Simulation summary

Crystal & Symmetry & System & Theory & Remark & Result \\
\hline
W_5 on clean hexagonal La2O3(0001) & - & lowest flat-lying form & r²SCAN+rVV10 & the flat form isn't level & shortest W-W internuclear distance in the cluster 2.33 Å; nearest-neighbor distance to a surface O atom 1.98 Å; Σq_Bader over the cluster atoms 0.72 e; Σm_Hirshfeld over the cluster atoms (spin only) 0.1 μ_B; cluster/support interaction energy with the isolated cluster kept at its adsorbed geometry (positive for attraction) 9.34 eV \\
reaction Ir(CH2CHCHCH2)(Cp)* → Ir(cyclo[CCHCHCHCH])(CH2CHCHCH2)* + H* on Ir(111) precovered with 7.4 O per nm² & - & 1.61 nm² cell & RPBE//rev-vdW-DF2 & the reactant is unbound in this method, so this means little & forward barrier Ea,fwd, referenced to the adsorbed reactant 0.60 eV \\
2H-aluminum nitride & - & zirconium–oxygen defect pair (Zr_Al–O_N), charge 0, spin 1, about Cs symmetry, nucleus: Al with 4 N at 1.84 to 1.90 Å, 3.26 Å from the atom with the most spin, mean of 2 alike & r²SCAN on HSE06 geometries & the ground state is unsure; the isotropic part lacks core polarization & ²⁷Al isotropic hyperfine coupling constant 14.4 MHz; b(²⁷Al) = (A∥ − A_iso)/2 0.89 MHz \\
OH⁻-induced Si-H bond rupture in the SiH(GeH3)2-H cluster of SiGe, with N(CH3)4⁺, in water & - & 3 further explicit waters, etchant at 1 mol/L, its parts already together, associative path & PBE0-D3(BJ)/SMD//B3LYP-D4 & this method missed its lab check; in ωB97M-V/SMD it lies below a neighboring minimum, so is no barrier from that side & Gibbs energy ΔG of transition state 3 (hydrogen transfer step) with respect to infinitely separated reactants at 25 °C 44.8 kJ/mol \\
α-cristobalite SiO2(101) with 4.9 single silanols per nm² & - & reaction O-SiCl3* + N2H4 → O-SiCl2(NHNH2)* + HCl (co-reactant's ligand exchange; following O-H* + SiCl4 → O-SiCl3* + HCl; the grafted Si is bonded to one O of the surface), 1.63 nm² cell & transition-state theory on HSE06-D3(BJ)//r²SCAN+rVV10 with a CCSD(T) cluster correction & r2SCAN+rVV10 missed its lab check on barriers; a lower path may exist; the products lie above the transition state & common logarithm of the reaction rate in s⁻¹ per open site under 1 Torr of reactant gas at 200 °C 2.3; common logarithm of the reaction rate in s⁻¹ per open site under 1 Torr of reactant gas at 300 °C 2.0; common logarithm of the reaction rate in s⁻¹ per open site under 1 Torr of reactant gas at 400 °C 1.9; log10 k for the surface reaction of the adsorbed reactant (k in s⁻¹, 100 °C) 2.1; log10 k for the surface reaction of the adsorbed reactant (k in s⁻¹, 200 °C) 4.2; log10 k for the surface reaction of the adsorbed reactant (k in s⁻¹, 300 °C) 5.6 \\
clean (100)-oriented TiN surface & - & C atom (bonded to F, and to N and 2 Ti of the surface) of intact adsorbed CF, coverage 0.86 per nm² & PBEsol ΔSCF on r²SCAN+rVV10 geometries & not checked against measurements; at best metastable, as a reacted form is lower & work-function-corrected C 1s binding energy shift vs. C with 4 bonded H neighbours in CH4 vapour (Φ of the adsorbate-free surface added) -2.81 eV \\
Si3H8* → SiH3SiH2* + SiH3* on C54-TiSi2(111) (Si-terminated) with 1.7 C6H6/nm² preadsorbed & - & 1.82 nm² cell & optB88-vdW//rev-vdW-DF2 & the same calculation in rev-vdW-DF2 missed its lab check on clean surfaces' barriers; it binds differently on the clean surface; the clean surface's cell may differ in width & transition-state destabilization relative to the clean surface, both energies referenced to the gas (positive = less stable) 0.58 eV \\
β-gallium(III) oxide & C2/m, No. 12 & oxygen–hydrogen defect pair (O_i–H_i), net spin 1 μB at charge 0 and 0 μB at charge -1, in a metastable form at charge -1 & r²SCAN & one charge is never the lowest (negative U); such energies were too low in their lab check & vertical electron photoionization energy of the defect in charge state -1 2.72 eV \\
clean (10-10)-oriented GaN surface & - & Ga atom (in CH3Ga; bonded to C, and to 2 N and Ga of the surface) of reacted GaMe3 (split into CH3Ga (on Ga and N) and 2 × CH3 (on Ga)), coverage 1.01 per nm² & r²SCAN ΔSCF on r²SCAN+rVV10 geometries & its lab check passed, but had no case like this; other products may be lower & Ga 2p3/2 core-level shift with respect to the substrate line 1.56 eV; Ga 2p3/2 core-level shift excluding final-state screening, relative to the same line of the substrate 1.45 eV; final-state (screening) contribution to the Ga 2p3/2 binding energy shift from the substrate line 0.11 eV \\
bare rutile SnO2(110) & - & ordered monolayer of the carboxylic acid C12H25NO2 (R-COOH → RCOO* + H*, R = 11-aminoundecyl, H* on a surface anion), 2.33 molecules per nm², 1 per cell & rev-vdW-DF2 & this kind of calculation missed its lab check; sensitive to the slab's thickness; such changes were mostly too negative & work function change upon coating (vacuum level shift, no band bending) -2.47 eV \\
adsorbate-free Rh(111) & - & band of the C-H stretch of CH3 bonded to two Rh (the higher in wavenumber of 2 such; one mode per cell) at the reacting site after the step OMe* → O* + CH3* (earlier: OMe is adsorbed alone), 1.0 nm² cell & r²SCAN+rVV10 & not checked against measurements; the product may have lower forms & infrared band strength per cell for out-of-plane polarisation 0.7 km/mol \\
adsorbate-free W(110) & - & O atom (bonded to H, and to 3 W of the surface) of intact adsorbed OH, coverage 0.88 per nm² & RPBE ΔSCF on r²SCAN+rVV10 geometries & not checked against measurements & work-function-corrected O 1s binding energy shift vs. O with 2 bonded H neighbours in H2O vapour (Φ of the adsorbate-free surface added) -2.53 eV \\
1T-hafnium disulphide & P-3m1, No. 164 & bismuth on the hafnium site (Bi_Hf) & HSE06 & may be too shallow; a less sure level; this method missed its lab check on levels & zero-phonon energy for electron capture at a centre of charge 0 1.56 eV; relaxation energy for electron capture in charge state 0 0.30 eV; ⟨ħω⟩ (e⁻ capture, initial q = 0) 32 meV; lower bound on the Huang–Rhys factor S for electron capture in charge state 0 9.3; classical nonradiative multiphonon (NMP) barrier for electron capture in charge state 0 1.33 eV; peak emission energy Eem for electron capture at charge 0 (if radiative) 1.26 eV \\
NiSi thermal ALD recipe (dose 1: Ni(Me-amd)2, dose 2: SiH3Cl, substrate: Ni/Si-terminated NiSi(111)) & - & doses: 10 Pa for 2 s then 100 Pa for 10 s, with 5 s purges, Me-amd: N,N'-dimethylacetamidinate & a mean-field microkinetic model on r²SCAN+rVV10//rev-vdW-DF2 (worse than guessing on published processes) & this model missed its lab check; growth from the precursor alone may be false; the precursor already loosens a ligand as it lands; the model has no sink for the precursor's carbon, so any that stays limits growth; unlimited, CVD-like growth from an endless supply of gas, off the film's composition, with solid C favoured; not yet steady & net Ni deposition per ALD cycle at 300 °C 300 atoms/nm²; net Si deposition per ALD cycle at 300 °C 0.00 atoms/nm²; net Ni deposition per ALD cycle at 400 °C 140 atoms/nm²; net Si deposition per ALD cycle at 400 °C 0.045 atoms/nm² \\
bare Co(0001) substrate & - & ordered monolayer of the alkyne C12H5F17 (R-C≡CH → RCC* + ½ H2, R = 1H,1H,2H,2H-perfluorodecyl), 3.17 molecules per nm², 1 per cell & rev-vdW-DF2 & - & number of gauche defects in the tails 0 per cell; average number of bonds between adsorbate and surface, Nb 6 per molecule; mean bond length between adsorbate C and surface Co 2.01 Å \\
a free-standing (001) film of 6 cation layers cut from monoclinic (P21/c) ZrO2 & - & 2×1 cell, bare, doped with 1 La for Zr and 1 F for O per 54 Å² cell, dopants in the middle layers & r²SCAN+rVV10 & not checked against measurements & average change in bond vectors upon doping, cation layer 1 counted inward from the surface, mean over both sides 0.08 Å; average change in bond vectors upon doping, cation layer 2 counted inward from the surface, mean over both sides 0.15 Å; average change in bond vectors upon doping, cation layer 3 counted inward from the surface, mean over both sides 0.19 Å \\